First-principles data

crystal & system & method & remark & result \\
\hline
SiO2 on the polar faces of GaN & O atom (bonded to 1 Si at 1.58 Å and 1 Ga at 1.85 Å with an angle of 115°; 2.6 Å from the defect's centre; 1.4 Å into the amorphous SiO2 from the interface at the N face (000-1) of GaN) at an O vacancy (charge 0; 1.7 Å into the amorphous SiO2 from the interface at the N face (000-1) of GaN) in a stack & r²SCAN ΔSCF on HSE06 geometries & atoms' shifts narrowly missed their lab check; one small model of the interface & ΔBE(O 1s) vs. the interior mean of defect-free amorphous SiO$_2$ -1.66 eV \\
amorphous Ga-Zn mixed oxide with a molar Ga-to-Zn ratio of 2:1 & O atom (of a hydroxyl; neighbours Ga at 1.92 Å (which has 4 O), Zn at 2.05 Å (3 O), Zn at 2.28 Å (5 O); H at 1.008 Å; 1.01 Å from the defect) at interstitial H (charge -1; as a hydroxyl; nearest metals Ga at 2.3 Å, Zn at 2.4 Å, Ga at 2.5 Å, Ga at 2.5 Å and Zn at 2.7 Å) & r²SCAN ΔSCF & a learned potential made the glass; metals trap two of the electrons; includes a lasting rearrangement of the glass; without the cell's charged background, about 0.2 eV higher per unit of positive charge & XPS chemical shift ΔE$_b$ of the O 1s level relative to its mean in the defect-free film 0.85 eV \\